Formula; Space group; Case; Theory; Result
tetragonal GeSb2Se4; I-4m2, no. 119; -; r²SCAN; E_f -0.15 eV per atom
cubic IrRuZnGa; F-43m, no. 216; -; GGA-PBEsol; "ρ_calc 13.26 g/cm^3; mean distance to the closest neighbouring atom 2.592 Å; lattice constant a 5.987 Å; Ru-site bond length averaged over the 8 nearest neighbours 2.592 Å"
monoclinic C4H12Cl2PtS2; P2_1/c, no. 14; under an applied pressure of 1 GPa; HSE06+D3; calculated bandgap 4.04 eV
tetragonal Sr2CuPd3P4; P-4m2, no. 115; -; GGA-PBEsol; volume per atom 17.4 Å^3/atom